First-principles data

wurtzite GaN [P63mc], Mn on Ga's site next to Zn on Ga's site, charge +1, spin 1, about Cs symmetry, nucleus: Ga with 4 N at 1.90 to 2.04 Å, 3.22 Å from the atom with the most spin, mean of 2 alike by PBEsol on HSE06 geometries (remark: the isotropic part lacks core polarization) -> Fermi contact term for ⁶⁹Ga 23.4 MHz, anisotropic part (A∥ − a_iso)/2 of the ⁶⁹Ga hyperfine interaction 2.28 MHz